Computed values

Q: What does r2SCAN give for arsenopyrite-type iridium pernitride (+1.5% uniaxial strain along [100])?
A: The min. optical phonon freq. at Γ (imag. as negative) is 173.6 cm-1.

Task: estimate the HSE06 result for HfTe (P-6m2) (at 2 GPa).
Answer: volume per atom 23 Å³/atom

Q: What does HSE06 give for MgCeSn (I4/mmm) (+2% biaxial strain in the (100) plane)?
A: The calculated E<sub>g</sub> is 0.0 eV.

Task: estimate the HSE06 result for TaGeSi (F222).
Answer: calculated E<sub>g</sub> 0.0 eV
When TaGeSi (phase not stated) is measured, the band gap is 0 eV (metallic, no gap).

Task: estimate the PET-OMat-S (machine-learned potential) result for RbCsMgCl<sub>4</sub> (I4mm).
Answer: E<sub>f</sub> -2.1 eV/atom

Task: estimate the HSE06+D3 result for Li4NI (P4/nmm).
Answer: mass per unit volume 2.258 g/cm³, mean nearest-neighbor separation 1.958 Å, a 8.022 Å, lattice parameter c 3.855 Å and mean distance between the Li site and its first-shell neighbors 1.800 Å

Q: What does HISS give for CsRbY<sub>2</sub>O<sub>4</sub> (P-6m2) (on the lattice of CsRbLa2O4)?
A: The calculated E<sub>g</sub> is 5.0 eV.

Q: What does PBEsol give for CaYIr2Ga (Imm2) (+1.5% shear strain between [001] and [100])?
A: The density of states within about 0.2 eV of the Fermi energy is 0.537 states/eV per atom, the strain energy is 0.657 meV/atom and the shear component of the stress tensor is 0.708 GPa.

Q: What does SG4 give for SnPb4SeTe4 (C2/m) (+2% uniaxial strain along [001]) (remark: doubtful: the gap is so narrow that the bands may be crossed or inverted)?
A: The calculated E<sub>g</sub> is 0.1 eV.

Task: estimate the HSE06 result for Ca<sub>2</sub>TlIO<sub>6</sub> (R3).
Answer: calculated min. direct gap 3.928 eV

Q: What does DD-RSH-CAM give for BaAuBSe<sub>3</sub> (C2/m) (at 6 GPa)?
A: The calculated min. direct gap is 1.400 eV.

Q: What does PBEsol give for Mg2CdZnO4 (I-42m) (+1.6% biaxial strain in the (001) plane)?
A: The total (electronic + ionic) dielectric constant is 8.

Task: estimate the HSE06 result for La<sub>4</sub>Sc (R-3m) (at 1 GPa).
Answer: calculated E<sub>g</sub> 0.0 eV

Q: What does optB88-vdW give for Ti<sub>4</sub>IrAg (P4/mmm)?
A: The density of states within about 0.2 eV of the Fermi energy is 0.553 states/eV per atom.

Task: estimate the BEEF-vdW result for TiRhCuAl (F-43m).
Answer: bulk modulus 156 GPa

Task: estimate the WC result for HgMg<sub>3</sub>Te<sub>2</sub>Se<sub>2</sub> (Amm2).
Answer: calculated E<sub>g</sub> 0.8 eV

Task: estimate the r2SCAN result for Pd<sub>2</sub>Si<sub>3</sub> (P6<sub>3</sub>/mmc) (+1.2% uniaxial strain along [0001]).
Answer: a 3.844 Å, lattice parameter c 12.34 Å, mass per unit volume 6.246 g/cm³, mean nearest-neighbor separation 2.470 Å, shortest Si nearest-neighbour distance 2.440 Å and longest Si–X distance (X = first-shell neighbor) 2.613 Å

Task: estimate the r2SCAN result for wurtzite AlN (P63mc) (+0.5% uniaxial strain along [0001]).
Answer: a 3.104 Å, lattice parameter c 5.004 Å, mass per unit volume 3.261 g/cm³, mean nearest-neighbor separation 1.889 Å, shortest N nearest-neighbour distance 1.889 Å and longest N–X distance (X = first-shell neighbor) 1.904 Å
In the lab, unstrained AlN (P63mc) shows a = 3.112, c = 4.98 Å and a density of 3.257 g/cm³.

Q: What does PET-OMat-S (machine-learned potential) give for ZrRuGa (P-62m)?
A: The bulk modulus is 162 GPa.

Task: estimate the HISS result for WTiSiC<sub>3</sub> (P3m1).
Answer: volume per atom 12 Å³/atom

Q: What does BEEF-vdW give for RuNiCu (P4mm)?
A: The E<sub>f</sub> is 0.2 eV/atom.

Q: What does HSE06 give for Au<sub>2</sub>CdSiSeTe<sub>3</sub> (Cm)?
A: The volume per atom is 29 Å³/atom.

Task: estimate the PBEsol result for Ag<sub>3</sub>BiTe<sub>4</sub> (I4/mmm) (on the lattice of In3BiTe4) (remark: doubtful).
Answer: density of states within about 0.2 eV of the Fermi energy 0.678 states/eV per atom

Q: What does PBEsol give for CsAcTe<sub>2</sub> (P6<sub>3</sub>/mmc)?
A: The elastic tensor component C<sub>33</sub> is 39.78 GPa, the elastic tensor component C<sub>44</sub> is 15.44 GPa, the Poisson's ratio ν<sub>H</sub> in the Hill approximation is 0.274, the polycrystalline longitudinal elastic wave velocity v<sub>l</sub> is 2.711 km/s, the polycrystalline transverse sound velocity is 1.512 km/s and the Debye temperature (elastic) is 141.7 K.

Task: estimate the PBEsol result for SrMg<sub>2</sub>Si<sub>2</sub> (I4/mmm).
Answer: E<sub>f</sub> -0.4 eV/atom

Task: estimate the PBEsol result for MgPd<sub>2</sub>As (Fm-3m) (remark: without LO-TO splitting).
Answer: highest-frequency Γ mode without LO–TO splitting 259 cm-1

Task: estimate the HISS result for Tl<sub>2</sub>GeS (I-42d).
Answer: calculated E<sub>g</sub> 0.0 eV

Q: What does r2SCAN give for PbGe<sub>4</sub>Si (P3m1)?
A: The E<sub>f</sub> is 0.2 eV/atom.

Task: estimate the PBEsol result for V<sub>3</sub>Si<sub>2</sub> (P4/mbm).
Answer: min. optical phonon freq. at Γ (imag. as negative) 91.71 cm-1, 300 K lattice-scattering resistivity in the basal plane 57.95 μΩ cm, ρ<sub>ph</sub>(300 K) along c 117.8 μΩ cm, electron-phonon mass enhancement parameter λ 0.755 and electronic mean free path at room temperature 1.758 nm

Q: What does r2SCAN+SOC give for Hf<sub>3</sub>Al<sub>2</sub>B<sub>4</sub> (R32)?
A: The volume per atom is 12 Å³/atom.

Task: estimate the HSE06 result for ScAu<sub>2</sub>Cd (Fm-3m).
Answer: calculated E<sub>g</sub> 0.0 eV

Q: What does PBEsol give for NiRh<sub>2</sub>Zn<sub>3</sub> (P4/mmm) (on the lattice of NiAu2Zn3)?
A: The calculated E<sub>g</sub> is 0.0 eV.